Computed values

MoGeO4 in #109 was studied in LDA, where its density of states within about 0.4 eV of the Fermi energy equals 0.580 states/eV per atom and its maximum local spin moment equals 0.000 μB.